Relaxed structures from a DFT study of these cases:
- atomic H on the Si-terminated hexagonal MoSi2(10-11) surface; 1.4 H atoms/nm²
- subsurface interstitial H under the Si-terminated hexagonal MoSi2(10-11) surface; 1.4 H atoms/nm²
- inward diffusion of H at the Si-terminated hexagonal MoSi2(10-11) surface; 1.4 H atoms/nm²
- outward diffusion of H at the Si-terminated hexagonal MoSi2(10-11) surface; 1.4 H atoms/nm²
- the transition state for diffusion of H into the Si-terminated hexagonal MoSi2(10-11) surface; 1.4 H atoms/nm²

They can include metastable forms, forms that only their symmetry keeps from distorting, and reference structures, such as a clean host or a free molecule. Many lattices were held, and may come from another functional. Learned potentials proposed many of the starting structures, and made any amorphous part.

A slab (1 H, 18 Mo and 40 Si atoms), relaxed in rev-vdW-DF2 with the first 18 atoms held:
59
Lattice="8.0505 0 0 -2.6412 8.8361 0 0 0 23.8" pbc="T T F"
Si 4.406 2.539 5.5
Si 6.859 3.272 5.518
Si 3.085 6.957 5.5
Si 5.538 7.69 5.518
Si 1.932 0.578 6.096
Si 0.611 4.996 6.096
Mo 4.406 0.114 6.648
Si 6.879 0.835 6.639
Mo 3.085 4.532 6.648
Si 5.559 5.253 6.639
Mo 0.622 2.592 7.217
Mo -0.699 7.01 7.217
Si 3.085 2.107 7.795
Mo 5.548 2.862 7.786
Si 1.764 6.525 7.795
Mo 4.228 7.28 7.786
Si 0.632 0.189 8.338
Si -0.689 4.607 8.338
Si 5.498 0.48 8.894
Si 1.75 4.173 8.878
Si 4.179 4.899 8.893
Si 0.427 8.593 8.874
Si 7.31 2.181 9.497
Si 5.993 6.603 9.496
Si 4.207 2.443 10.049
Si 2.882 6.863 10.049
Mo 1.731 1.721 10.071
Mo 0.412 6.136 10.076
Mo 5.98 4.212 10.601
Mo 4.662 8.628 10.605
Mo 4.184 0.045 11.192
Si 0.398 3.709 11.203
Mo 2.869 4.468 11.206
Si -0.918 8.121 11.217
Si 5.966 1.779 11.74
Si 4.658 6.202 11.717
Si 0.348 1.346 12.325
Si -0.97 5.762 12.336
Si 2.82 2.087 12.38
Si 1.496 6.515 12.397
Si 4.615 3.839 13.034
Si 3.278 8.245 13.034
Mo -0.989 3.319 13.368
Mo 5.726 7.73 13.377
Si 1.478 4.055 13.512
Si 0.163 8.481 13.533
Mo 4.636 1.382 14.073
Mo 3.296 5.787 14.098
Mo 1.433 1.652 14.539
Mo 0.126 6.069 14.546
Si 7.098 0.94 14.804
Si 5.784 5.349 14.8
Si 3.239 3.296 15.152
Si 1.902 7.805 15.195
Si 0.144 3.6 15.731
Si 4.496 7.497 15.749
Si -1.183 8.04 15.744
Si 5.843 3.133 15.76
H 3.097 4.87 15.764

A slab (1 H, 18 Mo and 40 Si atoms), relaxed in rev-vdW-DF2 with the first 18 atoms held:
59
Lattice="8.0505 0 0 -2.6412 8.8361 0 0 0 23.8" pbc="T T F"
Si 4.406 2.539 5.5
Si 6.859 3.272 5.518
Si 3.085 6.957 5.5
Si 5.538 7.69 5.518
Si 1.932 0.578 6.096
Si 0.611 4.996 6.096
Mo 4.406 0.114 6.648
Si 6.879 0.835 6.639
Mo 3.085 4.532 6.648
Si 5.559 5.253 6.639
Mo 0.622 2.592 7.217
Mo -0.699 7.01 7.217
Si 3.085 2.107 7.795
Mo 5.548 2.862 7.786
Si 1.764 6.525 7.795
Mo 4.228 7.28 7.786
Si 0.632 0.189 8.338
Si -0.689 4.607 8.338
Si 5.499 0.477 8.892
Si 1.752 4.174 8.873
Si 4.178 4.898 8.893
Si 0.429 8.591 8.879
Si 7.316 2.188 9.49
Si 5.992 6.6 9.496
Si 4.205 2.441 10.046
Mo 1.742 1.721 10.08
Mo 0.409 6.136 10.076
Si 2.882 6.866 10.06
Mo 5.978 4.207 10.607
Mo 4.687 8.638 10.574
Mo 4.197 0.039 11.215
Si 0.396 3.727 11.203
Mo 2.861 4.459 11.198
Si -0.905 8.117 11.217
Si 5.954 1.789 11.729
Si 4.636 6.176 11.731
Si 0.412 1.426 12.305
Si -0.993 5.755 12.339
Si 2.851 2.094 12.397
Si 1.471 6.475 12.387
H 4.564 8.799 12.439
Si 4.6 3.831 13.051
Si 3.114 8.178 13.224
Mo 7.051 3.303 13.377
Mo 5.707 7.724 13.373
Si 1.474 4.048 13.544
Si 0.155 8.46 13.558
Mo 4.601 1.377 14.113
Mo 3.286 5.784 14.09
Mo 1.429 1.631 14.541
Mo 0.095 6.051 14.552
Si 5.754 5.339 14.823
Si 7.081 0.972 14.888
Si 3.219 3.356 15.195
Si 1.837 7.763 15.327
Si -1.218 8.017 15.74
Si 5.811 3.077 15.769
Si 0.126 3.587 15.752
Si 4.472 7.503 15.765

A slab (1 H, 18 Mo and 40 Si atoms), relaxed in rev-vdW-DF2 with the first 18 atoms held:
59
Lattice="8.0505 0 0 -2.6412 8.8361 0 0 0 23.8" pbc="T T F"
Si 4.406 2.539 5.5
Si 6.859 3.272 5.518
Si 3.085 6.957 5.5
Si 5.538 7.69 5.518
Si 1.932 0.578 6.096
Si 0.611 4.996 6.096
Mo 4.406 0.114 6.648
Si 6.879 0.835 6.639
Mo 3.085 4.532 6.648
Si 5.559 5.253 6.639
Mo 0.622 2.592 7.217
Mo -0.699 7.01 7.217
Si 3.085 2.107 7.795
Mo 5.548 2.862 7.786
Si 1.764 6.525 7.795
Mo 4.228 7.28 7.786
Si 0.632 0.189 8.338
Si -0.689 4.607 8.338
Si 5.498 0.478 8.893
Si 1.748 4.173 8.875
Si 4.179 4.893 8.893
Si 0.426 8.595 8.866
Si 7.304 2.181 9.507
Si 5.989 6.6 9.5
Si 2.886 6.862 10.04
Mo 1.728 1.724 10.077
Si 4.212 2.439 10.053
Mo 0.408 6.134 10.067
Mo 5.979 4.208 10.618
Mo 4.66 8.628 10.61
Mo 4.174 0.044 11.167
Si 0.398 3.703 11.216
Mo 2.864 4.467 11.192
Si -0.916 8.128 11.206
Si 4.647 6.199 11.74
Si 5.969 1.769 11.775
Si 0.366 1.359 12.341
Si -0.963 5.753 12.325
Si 2.826 2.108 12.394
Si 1.483 6.503 12.372
Si 4.611 3.849 13.031
Si 3.232 8.22 12.964
Mo -0.984 3.321 13.411
Mo -2.283 7.747 13.36
Si 1.505 4.08 13.514
Si 0.18 8.5 13.53
H 7.172 0.056 13.845
Mo 4.636 1.394 14.052
Mo 3.323 5.825 14.073
Mo 0.132 6.096 14.533
Mo 1.443 1.669 14.563
Si 5.793 5.367 14.793
Si 1.972 7.83 15.148
Si 3.236 3.364 15.18
Si 7.08 1.308 15.296
Si 0.194 3.665 15.741
Si -1.162 8.064 15.725
Si 5.722 3.178 15.834
Si 4.545 7.529 15.759
